Computed values

DD-PBE0 on HSE06 geometries predicts that the gallium–gallium complex (GaAs–GaAs) in ZB gallium(III) arsenide (charge +1, spin 1/2, about Cs symmetry, nucleus: As with 4 Ga at 2.45 to 2.47 Å, 3.39 Å from the atom with the most spin, mean of 2 alike) (remark: the ground state is unsure; the isotropic part lacks core polarization) has an isotropic hyperfine coupling to arsenic-75 of 44.8 MHz and an axial hyperfine interaction parameter b for ⁷⁵As (where A∥ = a + 2b) of 21.1 MHz.